DFT results

Crystal & Space group & Theory & Largest instantaneous local moment along one axis by DMFT [μB] & Paramagnet's largest lasting local moment along one axis by DMFT [μB] & Gap of the paramagnet by DMFT [eV] & expt. \\
\hline
spinel zinc iron oxide & Fd$\bar{3}$m, no. 227 & PBEsol+DMFT at 600 K, paramagnetic & 4.75 & 4.7 & 4.2 & band gap = 1.96 eV \\
monoclinic K$_{2}$Mn$_{2}$O$_{3}$ & P2$_{1}$/c, no. 14 & PBEsol+DMFT at 600 K, paramagnetic & 4.81 & 4.8 & 2.5 & - \\